Simulation summary

compound & space group & theory & Debye temperature Θ_D from the average sound velocity [K] \\
\hline
C6H28N6S6Si2 & P-1 & DFT (PBEsol) & 341.6 \\
trigonal Al2GaAs3 & #156 & PET-OMat-S (machine-learned potential) & 358.8 \\
Cs3H2F & Immm & PET-MAD-S 1.6 (machine-learned potential) & 151.0 \\
HfTiMoPd & P4mm & GAM & 341.0 \\
tetragonal NbK2FrO4 & #121 & DFT (PBEsol) & 184.5 \\
cubic SnCoIrMn & #216 & r2SCAN meta-GGA & 331.7 \\
monoclinic calcium metaniobate & #12 & r2SCAN meta-GGA & 482.1 \\
ZnCd4Se5 & I-4 & DFT (PBEsol) & 197.4 \\